DFT results

HSE06 hybrid DFT predicts that hexagonal Ti2Sn [P63/mmc] has a formation enthalpy of -0.4 eV/atom.
r2SCAN meta-GGA gives cubic ZnCuSi [F-43m] a formation enthalpy of 0.1 eV/atom.
r2SCAN meta-GGA gives Sc2YN3 [P21/m] a formation enthalpy of -2.1 eV/atom.
OFR2 gives Y2Ga2AlSb5 [R3m] (remark: doubtful: it includes the strain energy of another functional's geometry) a formation enthalpy of -0.3 eV/atom.
DFT-LDA gives In4GaAs4Sb [R3m] a formation enthalpy of -0.2 eV/atom.
optB88-vdW gives hexagonal YNbN2 [P63/mmc] a formation enthalpy of -1.7 eV/atom.
r2SCAN meta-GGA predicts that KNaZn2P2 [P-3m1] has a formation enthalpy of -0.6 eV/atom.
DFT (PBEsol) gives rhombohedral Al7P4Sb3 [R3m] a formation enthalpy of -0.3 eV/atom.
r²SCAN+SOC predicts that tetragonal LaPtAu2 [I4/mmm] has a formation enthalpy of -0.7 eV/atom.
rev-vdW-DF2 gives Cu2ZnSnS2Te2 [Fmm2] (remark: doubtful: it includes the strain energy of another functional's geometry) a formation enthalpy of -0.3 eV/atom.
DFT-LDA predicts that orthorhombic Cd2PbZnSTe3 [Amm2] has a formation enthalpy of -0.3 eV/atom.
mBEEF predicts that CaHfNi2 [P4/mmm] has a formation enthalpy of -0.3 eV/atom.
r2SCAN meta-GGA predicts that monoclinic WMoN [C2/m] has a formation enthalpy of -0.2 eV/atom.
PBEsol+D3(BJ) gives orthorhombic In3As2N [Cmc21] (remark: doubtful: it includes the strain energy of another functional's geometry) a formation enthalpy of -0.1 eV/atom.
optB88-vdW predicts that tetragonal Sc2AuO2 [I4/mmm] has a formation enthalpy of -2.8 eV/atom.
r2SCAN meta-GGA gives tetragonal Au5SiP [P4/mmm] a formation enthalpy of 0.2 eV/atom.
DFT (PBEsol) gives orthorhombic KLi2Bi [Pmmn] a formation enthalpy of -0.5 eV/atom.
DFT-LDA predicts that rhombohedral Sr5Mg [R32] (remark: doubtful: it includes the strain energy of another functional's geometry) has a formation enthalpy of 0.1 eV/atom.
AM05 predicts that monoclinic Cu2CaSnSSe3 [Cm] (remark: doubtful: it includes the strain energy of another functional's geometry) has a formation enthalpy of -0.6 eV/atom.
DFT (PBEsol) gives rhombohedral Sn7Se5Te2 [R-3m] a formation enthalpy of -0.4 eV/atom.
r2SCAN meta-GGA predicts that orthorhombic MgCdZn2Se4 [Pmm2] has a formation enthalpy of -1.0 eV/atom.
HSE06 hybrid DFT gives monoclinic YScC [P2/m] a formation enthalpy of -0.5 eV/atom.
DFT (PBEsol) predicts that NbReMo2Se8 [Pmm2] (remark: doubtful: it includes the strain energy of another functional's geometry) has a formation enthalpy of -0.6 eV/atom.
MACE-MPA-0 (machine-learned potential) gives tetragonal RbK4CuO2Se [P4/mmm] a formation enthalpy of -1.1 eV/atom.
rev-vdW-DF2 gives orthorhombic Cs2Rb2TeHI [Imm2] a formation enthalpy of -1.0 eV/atom.
r²SCAN+SOC gives tetragonal HfTiSn [I4mm] a formation enthalpy of -0.3 eV/atom.
DFT (PBEsol) gives CsCd2GaSe4 [I-42m] a formation enthalpy of -0.7 eV/atom.
r2SCAN meta-GGA predicts that tetragonal AgGaSn2 [P4/mmm] has a formation enthalpy of 0.2 eV/atom.
r2SCAN meta-GGA predicts that tetragonal NaIF [I4/mmm] has a formation enthalpy of -1.8 eV/atom.
DFT (PBEsol) predicts that trigonal Y3Sc2GaN6 [P3m1] has a formation enthalpy of -1.6 eV/atom.
r2SCAN meta-GGA predicts that monoclinic Y6AsPS4 [C2/m] has a formation enthalpy of -2.2 eV/atom.
HSE06 hybrid DFT predicts that trigonal K3ClBr2 [P-3m1] has a formation enthalpy of -2.0 eV/atom.